Task: estimate the DFT (PBEsol) result for Sc$_6$InN$_7$ (R$\bar{3}$m, no. 166) (+2% biaxial strain in the (0001) plane, other dimensions held).
Answer: elastic strain energy 13.90 meV/atom and mean biaxial stress (tension positive) 9.675 GPa

Q: What does PET-OMAD-S (machine-learned potential) give for ScAlIn$_2$N$_4$ (P2/m, no. 10) (+2% biaxial strain in the (001) plane, other dimensions held)?
A: The elastic strain energy is 12.83 meV/atom and the mean biaxial stress (tension positive) is 8.726 GPa.

Task: estimate the r²SCAN+D3(BJ) result for Sc3In2N5 (I4/mmm) (+0.5% biaxial strain in the (001) plane).
Answer: elastic strain energy 0.712 meV/atom and mean biaxial stress (tension positive) 1.922 GPa

Task: estimate the PET-OMat-S (machine-learned potential) result for In2Ga5As2Sb5 (Cm) (-0.5% biaxial strain in the (100) plane).
Answer: elastic strain energy 0.434 meV/atom and mean biaxial stress (tension positive) -0.463 GPa